{"compound": "Co4SnSe8", "space_group": "F-43m", "method": "hybrid DFT (HSE06)", "calculated band gap [eV]": 0.5}
{"compound": "PbAlO(AsO4)", "space_group": "C2/c", "method": "hybrid DFT (HSE06)", "calculated band gap [eV]": 4.5}